First-principles data

At the r2SCAN level, a H(i) center in Y6Pd16Al7 (space group Fm-3m) shows a single-atom hydrogen binding energy in the host of 1.12 eV, an effective volume of one added hydrogen atom of -2.7 Å3 and a change in total magnetic moment of the cell on adding one H atom of 0.00 μB.

At the r2SCAN level, the Sc5As2S (001) surface (space group Pnma) shows an E_vac − EF of 3.24 eV.

At the r2SCAN, against HSE06's band edges level, a N(O) center in α-AgAlO2 shows a dopant acceptor level above the VBM of 1.18 eV and a trap depth of the deepest defect level, relative to the nearest band edge of 1.18 eV.

At the r2SCAN level, In2W3O12 (space group P2_13) shows a ρ of 4.78 g cm⁻³, a formation energy with respect to competing phases of 13 meV/atom and an E_coh per atom of 5.86 eV/atom.

At the r2SCAN+rVV10 level, Li3NbS4 (space group I4_1/amd) shows an E_f of -1.36 eV/atom.

According to the RPA on a reaction (on r2SCAN's orbitals, with some energies from r2SCAN), ZnO2 (space group Pa-3) (reaction: release_O2) (remark: from its rivals) has an energy cost of O2 loss within the random-phase approximation (RPA) of 0.19 eV per molecule.

According to r2SCAN+rVV10, CsScTe4 (space group P4/nbm) has a ρ of 5.47 g cm⁻³, a formation energy with respect to competing phases of 27 meV/atom and an E_coh per atom of 3.47 eV/atom.

At the r2SCAN level, the Y4GeS4 (001) surface (space group C2/m) shows an E_vac − EF of 4.25 eV.

At the r2SCAN level, the (11-20) surface of GdRh3 (space group R-3m) shows an E_vac − EF of 4.01 eV.

At the r2SCAN+rVV10 level, Cs3Ca2F7 (space group I4/mmm) shows an average volume per atom of 20.8 Å³ per atom.

At the r2SCAN+rVV10 level, VTc2Ge (space group Fm-3m) shows an average volume per atom of 13.6 Å³ per atom.

At the r2SCAN+rVV10 level, MgPdO3 (space group R-3) shows a shear modulus of 81 GPa and an elastic modulus (E) of 211 GPa.

At the a hydrogen-like model (on r2SCAN+rVV10's band mass) level, a Zr(In) center in zinc-blende InSb (remark: a hydrogen-like estimate) shows a HSE06 ionization energy of the deepest defect level, measured from the nearer band edge of 0.00 eV and an EC − ED for Zr (HSE06) of 0.00 eV.

At the r2SCAN level, the PtCd (201) surface (space group P4/mmm) shows a surface energy σ of 1.30 J m⁻².

At the r2SCAN+rVV10, against HSE06's band edges level, a Sb(Te) center in Bi4(TeO3)4ICl3 (space group P1) (remark: relaxed again to an a axis 6% shorter than its try's) shows a donor depth below Ec of 2.50 eV, a dopant acceptor level above the VBM of 1.25 eV and a trap depth of the deepest defect level, relative to the nearest band edge of 1.25 eV.

At the HSE06 level, Ca3MoO6 (space group P2_1/c) shows a calculated smallest direct band-gap energy Eg,dir of 4.00 eV and a calculated electronic band gap Eg with SOC included of 3.80 eV.

According to HSE06, MgGa2GeP4 (space group Pc) has a calculated smallest direct band-gap energy Eg,dir of 1.75 eV and a calculated electronic band gap Eg with SOC included of 1.70 eV.

At the r2SCAN+rVV10 level, Na3ScGe2Se6 (space group P-31c) shows an average volume per atom of 24.7 Å³ per atom.

At the HSE06 level, Cs2AgVTeS3 (space group Cc) shows a calculated smallest direct band-gap energy Eg,dir of 2.16 eV and a calculated electronic band gap Eg with SOC included of 1.88 eV.

According to r2SCAN+U, V17SiO45 (space group Cm) has an average volume per atom of 12.4 Å³ per atom.

At the HSE06 with spin-orbit coupling where it matters, at 300 K level, Sc2Ga4O9 (space group C2/m) (carriers: electrons) shows an n-type DOS effective mass md* at the HSE06 level of 0.41 m₀.

According to r2SCAN, the gamma-Cd(OH)2 (111) surface (remark: may be polar) has a surface energy σ of 0.63 J m⁻².

According to r2SCAN, NaBC (space group P63/mmc) has a ρ of 2.68 g cm⁻³, a formation energy with respect to competing phases of 25 meV/atom and an E_coh per atom of 5.08 eV/atom.

According to r2SCAN+DMFT at 600 K with no U on the anions, paramagnetic, from the conductivity under 0.5 eV, ZnPt2Ru3O12 (space group Cmmm) (double counting: following, kelvin: 600, wavelength: 633) has a DMFT plasma frequency from the optical conductivity below 0.5 eV of 2.79 eV.

At the r2SCAN level, Mg3Pd4Si (space group P4/mmm) shows a net spin moment of 0.00 μ_B/atom.

At the HSE06 level, Cs3SbO3 (space group P2_13) shows a calculated VBM–CBM gap of 4.25 eV.

According to r2SCAN, TaNiAs (space group Pnma) has a bulk modulus B of 208 GPa.

At the r2SCAN level, Ti(CO3)2 (space group R-3) shows a calculated VBM–CBM gap of 2.55 eV.

At the r2SCAN level, Si39BC39As (space group P1) shows an average volume per atom of 10.4 Å³ per atom.

According to r2SCAN, the CrTiO5 (11-1) surface (space group Cc) (no spin) (remark: may be polar) has a surface energy σ of 0.47 J m⁻².

According to r2SCAN, a dilute solid solution of copper in ReCoB (space group Pnma) has a solution energy of Cu of 0.82 eV, a solution energy of Cu at the solubility limit of 0.82 eV, a Cu solute misfit volume ΔV of -1.7 Å3 and an enthalpy of solution at saturation relative to that from the pure element of 0.00 eV.

At the r2SCAN level, Ti4Au4C3 (space group R-3m) shows a ρ of 11.21 g cm⁻³, a formation energy with respect to competing phases of 8 meV/atom, an E_coh per atom of 5.69 eV/atom and a density of states at the Fermi level of 0.27 per eV per atom.